Relaxed structures from a DFT study of Os on Al's site at the 1/2⟨110⟩ edge dislocation in Al (Fm-3m)

They can include metastable forms and reference structures, such as a clean host or a free molecule. Learned potentials proposed many of the starting structures, and made any amorphous part.

The defect in the perfect supercell (Al287Os), relaxed in PBEsol with the first 48 atoms held:
288
Lattice="22.7141 0 0 11.357 20.8642 0 0 0 9.8355" pbc="T T T"
Al 5.679 6.955 0
Al 8.518 6.955 0
Al 11.357 6.955 0
Al 14.196 6.955 0
Al 9.937 2.318 0.82
Al 18.455 9.273 0.82
Al 21.294 9.273 0.82
Al 24.134 9.273 0.82
Al 21.294 16.228 0.82
Al 8.518 4.637 1.639
Al 11.357 4.637 1.639
Al 19.875 11.591 1.639
Al 22.714 11.591 1.639
Al 9.937 0 2.459
Al 7.098 6.955 2.459
Al 9.937 6.955 2.459
Al 12.777 6.955 2.459
Al 21.294 13.91 2.459
Al 17.036 9.273 3.279
Al 19.875 9.273 3.279
Al 22.714 9.273 3.279
Al 25.553 9.273 3.279
Al 9.937 4.637 4.098
Al 21.294 11.591 4.098
Al 5.679 6.955 4.918
Al 8.518 6.955 4.918
Al 11.357 6.955 4.918
Al 14.196 6.955 4.918
Al 9.937 2.318 5.737
Al 18.455 9.273 5.737
Al 21.294 9.273 5.737
Al 24.134 9.273 5.737
Al 21.294 16.228 5.737
Al 8.518 4.637 6.557
Al 11.357 4.637 6.557
Al 19.875 11.591 6.557
Al 22.714 11.591 6.557
Al 9.937 0 7.377
Al 7.098 6.955 7.377
Al 9.937 6.955 7.377
Al 12.777 6.955 7.377
Al 21.294 13.91 7.377
Al 17.036 9.273 8.196
Al 19.875 9.273 8.196
Al 22.714 9.273 8.196
Al 25.553 9.273 8.196
Al 9.937 4.637 9.016
Al 21.294 11.591 9.016
Al 5.672 -0.001 0.001
Al 11.36 0.001 0.004
Al 14.203 0.001 0.009
Al 17.041 6.95 0.004
Al 19.881 6.951 0.003
Al 22.713 6.953 0.002
Al 25.551 6.952 0
Al 1.415 2.31 0.82
Al 4.255 2.311 0.819
Al 7.097 2.317 0.82
Al 12.777 2.319 0.822
Al 15.622 2.311 0.826
Al 18.463 2.313 0.823
Al 21.299 2.27 0.817
Al 7.097 9.273 0.82
Al 9.935 9.277 0.816
Al 12.773 9.273 0.819
Al 15.614 9.274 0.82
Al 26.973 9.274 0.819
Al 12.805 16.209 0.831
Al 15.615 16.231 0.819
Al 18.452 16.232 0.814
Al 24.137 16.233 0.821
Al 26.971 16.231 0.824
Al 29.784 16.208 0.835
Al 9.935 16.301 0.773
Al 2.833 4.628 1.639
Al 5.675 4.632 1.638
Al 14.201 4.632 1.639
Al 17.044 4.628 1.643
Al 19.885 4.628 1.643
Al 22.709 4.629 1.643
Al 8.518 11.597 1.631
Al 11.352 11.598 1.631
Al 14.19 11.594 1.637
Al 17.031 11.593 1.637
Al 25.556 11.593 1.637
Al 28.396 11.593 1.637
Al 11.314 18.549 1.572
Al 14.154 18.535 1.622
Al 17.023 18.547 1.638
Al 19.868 18.546 1.637
Al 22.718 18.547 1.641
Al 25.563 18.549 1.648
Al 28.432 18.539 1.631
Al 31.28 18.549 1.577
Al 9.934 13.915 2.448
Al 12.739 20.845 2.438
Al 29.851 20.849 2.445
Al 15.59 20.851 2.444
Al 7.094 0.001 2.46
Al 12.781 0.004 2.465
Al 21.299 0.007 2.516
Al 18.46 6.95 2.463
Al 4.257 6.953 2.46
Al 15.618 6.953 2.46
Al 21.296 6.953 2.464
Al 24.131 6.95 2.462
Al 12.771 13.909 2.46
Al 15.612 13.908 2.455
Al 18.453 13.912 2.455
Al 24.135 13.914 2.458
Al 26.973 13.91 2.46
Al 29.813 13.908 2.462
Al 26.997 20.855 2.454
Al 11.35 16.249 3.231
Al 31.236 16.248 3.236
Al 2.833 2.31 3.276
Al 5.674 2.312 3.279
Al 8.517 2.316 3.28
Al 11.357 2.317 3.28
Al 14.198 2.311 3.284
Al 17.044 2.309 3.282
Al 19.879 2.312 3.285
Al 22.716 2.313 3.283
Al 5.679 9.274 3.276
Al 8.517 9.276 3.274
Al 11.353 9.276 3.275
Al 14.192 9.274 3.277
Al 14.193 16.23 3.284
Al 17.03 16.231 3.274
Al 19.875 16.228 3.276
Al 22.713 16.227 3.279
Al 25.556 16.23 3.282
Al 28.394 16.228 3.294
Al 4.254 4.634 4.098
Al 7.094 4.632 4.098
Al 12.781 4.633 4.098
Al 15.623 4.633 4.099
Al 18.463 4.635 4.101
Al 21.297 4.626 4.104
Al 24.131 4.637 4.099
Al 7.1 11.591 4.096
Al 9.935 11.601 4.091
Al 12.769 11.592 4.095
Al 15.608 11.595 4.097
Al 18.451 11.595 4.099
Al 24.138 11.596 4.098
Al 26.978 11.594 4.097
Al 12.768 18.546 4.094
Al 15.61 18.545 4.094
Al 18.454 18.547 4.095
Al 21.294 18.546 4.098
Al 24.134 18.546 4.101
Al 26.977 18.548 4.103
Al 29.82 18.545 4.104
Al 32.652 18.545 4.098
Al 2.838 0 4.902
Al 5.676 -0.002 4.915
Al 8.519 0.001 4.918
Al 11.357 0.001 4.921
Al 17.039 6.954 4.92
Al 19.879 6.952 4.921
Al 22.715 6.952 4.922
Al 25.552 6.953 4.921
Al 8.516 13.913 4.911
Al 11.352 13.915 4.91
Al 14.187 13.918 4.915
Al 17.033 13.918 4.913
Al 19.875 13.912 4.917
Al 22.714 13.912 4.916
Al 25.558 13.916 4.917
Al 28.398 13.918 4.919
Al 25.559 20.862 4.923
Al 28.396 20.861 4.913
Al 11.354 20.843 4.959
Al 31.241 20.841 4.962
Al 1.418 2.319 5.733
Al 4.258 2.318 5.736
Al 7.097 2.315 5.738
Al 12.779 2.316 5.742
Al 15.62 2.319 5.741
Al 18.461 2.317 5.736
Al 21.298 2.311 5.747
Al 7.101 9.277 5.734
Al 9.935 9.274 5.732
Al 12.772 9.278 5.733
Al 15.614 9.275 5.736
Al 26.975 9.275 5.736
Al 9.933 16.22 5.677
Al 15.589 16.238 5.744
Al 18.45 16.225 5.731
Al 24.137 16.227 5.736
Al 12.734 16.243 5.752
Al 26.998 16.241 5.752
Al 29.85 16.245 5.758
Al 17.024 18.543 6.549
Al 2.836 4.634 6.559
Al 5.676 4.635 6.559
Al 14.201 4.635 6.559
Al 17.042 4.633 6.559
Al 19.88 4.629 6.564
Al 22.714 4.631 6.564
Al 8.523 11.599 6.553
Al 11.347 11.601 6.553
Al 14.187 11.6 6.554
Al 17.031 11.596 6.557
Al 25.557 11.596 6.557
Al 28.399 11.6 6.556
Al 11.307 18.543 6.62
Al 19.869 18.546 6.555
Al 22.72 18.547 6.559
Al 25.565 18.545 6.558
Al 31.274 18.544 6.623
Al 14.154 18.554 6.566
Al 28.435 18.556 6.575
Al 1.447 0.02 7.362
Al 18.431 0.017 7.367
Al 4.259 6.954 7.377
Al 15.618 6.954 7.376
Al 18.459 6.955 7.377
Al 21.296 6.951 7.38
Al 24.134 6.955 7.376
Al 12.768 13.916 7.374
Al 15.61 13.917 7.37
Al 18.454 13.909 7.374
Al 24.134 13.911 7.376
Al 26.977 13.918 7.376
Al 29.817 13.917 7.375
Al 9.933 13.96 7.378
Al 32.65 20.793 7.423
Al 15.617 20.862 7.372
Al 18.452 20.859 7.375
Al 24.136 20.861 7.382
Al 26.975 20.86 7.379
Al 2.84 2.319 8.199
Al 5.675 2.312 8.199
Al 8.516 2.317 8.197
Al 11.358 2.317 8.198
Al 14.203 2.315 8.204
Al 17.036 2.318 8.201
Al 19.885 2.274 8.199
Al 22.709 2.273 8.2
Al 5.681 9.277 8.196
Al 8.519 9.276 8.194
Al 11.351 9.277 8.193
Al 14.191 9.277 8.193
Al 14.156 16.245 8.203
Al 17.028 16.227 8.188
Al 19.871 16.227 8.192
Al 22.717 16.23 8.198
Al 25.56 16.229 8.195
Al 28.432 16.248 8.206
Al 11.309 16.294 8.216
Al 31.276 16.299 8.214
Al 4.257 4.635 9.019
Al 7.097 4.636 9.016
Al 12.778 4.636 9.017
Al 15.619 4.637 9.021
Al 18.465 4.629 9.015
Al 21.297 4.606 9.021
Al 24.127 4.63 9.013
Al 7.105 11.599 9.018
Al 9.935 11.624 9.01
Al 12.766 11.599 9.016
Al 15.613 11.591 9.01
Al 18.454 11.592 9.014
Al 24.135 11.592 9.015
Al 26.975 11.593 9.012
Al 12.69 18.544 9.021
Al 15.606 18.546 9.012
Al 18.446 18.546 9.011
Al 21.294 18.546 9.016
Al 24.142 18.546 9.021
Al 26.982 18.547 9.02
Al 29.896 18.547 9.012
Os 32.652 18.543 9.019
Al 14.198 13.909 9.831
Al 17.029 13.912 9.828
Al 19.873 13.912 9.833
Al 22.715 13.911 9.834
Al 25.557 13.916 9.832
Al 28.392 13.909 9.832
Al 8.524 13.957 9.83
Al 11.348 13.955 9.832
Al 14.158 20.844 9.826
Al 28.432 20.848 9.831
Al 31.278 20.8 9.82
Al 34.028 20.796 9.816
Al 19.871 20.862 9.834
